formula & space group & case & method & remark & ΔEf [eV per atom] & experiment \\
\hline
monoclinic Hf3CN2 & C2/m & ordered, space group C2/m, 44% unlike pairs & rSCAN & doubtful: it includes the strain energy of another functional's geometry & -1.80 & - \\
rhombohedral GeSi6C6Sn & R3m & - & MACE-MPA-0 (machine-learned potential) & - & 0.09 & - \\
tetragonal CsMn2P2 & I4/mmm & - & LDA & doubtful: the run may have ended in a false, metastable or unconverged electronic or spin state & -0.52 & - \\
tetragonal Ag2YInSe4 & I-4 & - & LDA & - & -0.65 & - \\
WMn & Pm-3m & - & MACE-MPA-0 (machine-learned potential) & - & 0.10 & - \\
epsilon-GaTe & - & - & r2SCAN & doubtful: it includes the strain energy of another functional's geometry & -0.44 & GaTe (C2/m): formation enthalpy = -78.8 kJ/mol (298 K, calorimetry) \\
trigonal In2GaP2As & P3m1 & - & PBEsol & - & -0.22 & - \\
Sn4TaGe3 & P3m1 & - & LDA & - & 0.46 & - \\
trigonal NiFe2 & P-3m1 & - & MACE-MPA-0 (machine-learned potential) & - & 0.06 & - \\
Li4InGe & P-6m2 & - & PET-MAD-S 1.6 (machine-learned potential) & - & -0.26 & - \\
H12CuSnN2O6 & P-1 & - & r2SCAN+D3(BJ) & - & -0.93 & - \\
cubic NiO2 & Fd-3m & - & PBE+D3(BJ) & - & -0.68 & - \\